An O atom (bonded to 1 In and 2 Zn; 3.32 Å from the defect) at interstitial H (charge -1; as H on metal; nearest metals In at 1.7 Å, Zn at 3.2 Å, Ga at 3.4 Å, Ga at 3.7 Å and Zn at 3.8 Å) in amorphous InGaZnO4 of low density (4.75 g/cm³) was studied in r2SCAN (remark: not checked against measurements; a learned potential made the glass; usually not the lowest form at this charge; without the cell's charged background, about 0.2 eV higher per unit of positive charge; with the core hole its sign may differ), where its initial-state contribution to the O 1s binding energy shift from the average over O atoms in the defect-free film equals -0.66 eV and its O 1s binding energy shift in the initial-state approximation, relative to the same atom without the defect equals -0.39 eV.